compound, symmetry, method, remark, result
Zr3PSe3, "P21/m, no. 11", r2SCAN, -, imaginary part of the interband dielectric function at 3 eV 6.8; imaginary part of the interband dielectric function at 5 eV 9.5
TiCoPt2, "P4/mmm, no. 123", r2SCAN, "metallic, and in good metals electrons carry most of the heat", ratio of bulk to shear moduli (K/G) 1.81; longitudinal wave velocity 5.19 km/s; transverse sound velocity 2.93 km/s; mean sound velocity vm 3.25 km/s; characteristic Debye temperature Θ 402 K; minimal lattice thermal conductivity (k_min) 1.1 W/m-K
Mg2AgAu2, "P4/mbm, no. 127", r2SCAN, -, plasma frequency 6.90 eV; √⟨v_F²⟩ 10.6 ×10⁵ m/s; figure of merit ρ0λ 11.6 ×10⁻¹⁶ Ω m²; smallest intraband plasma frequency 6.80 eV; max. plasma freq. 7.10 eV; best-axis ρλ 10.8 ×10⁻¹⁶ Ω m²
SrMg14MnO16, "Pmmm, no. 47", HSE06, -, theoretical VBM–CBM gap 3.02 eV
SrReO2N, "Pmma, no. 51", r2SCAN, -, average partial charge on strontium by Bader partitioning 1.62 e; average partial charge on rhenium by Bader partitioning 2.28 e; average partial charge on oxygen by Bader partitioning -1.30 e; average partial charge on nitrogen by Bader partitioning -1.31 e
CaAl2Si3O10·2H2O, Cc, HSE06, -, theoretical VBM–CBM gap 6.78 eV
C15 NbCr2, "Fd-3m, no. 227", r2SCAN, -, average partial charge on niobium by Bader partitioning 0.79 e; average partial charge on chromium by Bader partitioning -0.40 e
BaAmVO4, "I4mm, no. 107", HSE06, -, theoretical VBM–CBM gap 0.67 eV
YGeF7, "P21/c, no. 14", r2SCAN shifted to the HSE06 gap, -, static refractive index n(0) 1.46; high-frequency dielectric constant 2.13; optical constant n at 589 nm 1.46; static electronic birefringence 0.015; double refraction for 589 nm light 0.015; Abbe no. 100
Ge2AsTe4, C2/m, r2SCAN+rVV10, -, bare intraband plasma frequency ħω_p 3.37 eV; minimum unscreened ħω_p over polarizations 2.96 eV; energy of the lowest-lying plasmon 17.05 eV; solar absorptance αs (opaque) 41 %; fraction of daylight transmitted by a 10-nm-thick film 13 %; width of the hyperbolic region 0.00 eV
CaCr2O(PO4)2, "Pnma, no. 62", r2SCAN+U, -, electron effective mass mn* (density of states) 5.7 m_0; effective density of states in the conduction band at 300 K 3.4e+20 cm⁻³; energy difference from the first conduction band to the next with the same spin 0.00 eV; ΔE from CBM to opposite-spin CBM 0.84 eV; valence-band hole effective mass 10 m_0; valence band DOS mass 9.1 m_0
Zr3RhPd2, Cmmm, r2SCAN, -, closest Zr–Rh contact distance 2.80 angstrom; closest Zr–Pd contact distance 2.84 angstrom
La4Cu3O4S4, I-42m, r2SCAN, -, magnitude of the S quadrupole coupling constant 8.52 MHz; maximum sulfur nuclear quadrupole resonance (NQR) frequency 4.49 MHz
C16H9F4IN4O, "P-1, no. 2", r2SCAN+rVV10, -, EFG tensor eigenvalue Vzz for O 15.4 ×10²¹ V/m²; η of the EFG at O 0.38; magnitude of the O quadrupole coupling constant 9.53 MHz; maximum oxygen nuclear quadrupole resonance (NQR) frequency 2.78 MHz; EFG tensor eigenvalue Vzz for I 130 ×10²¹ V/m²; η of the EFG at I 0.07
MgHfRhCu, "F-43m, no. 216", r2SCAN, -, "optical dielectric constant (real part, 633 nm) -0.01; imaginary part of the relative permittivity at 633 nm 7.2"
CuTi(PO4)2, "P21/m, no. 11", r2SCAN, -, CBM effective mass 38.00 m_0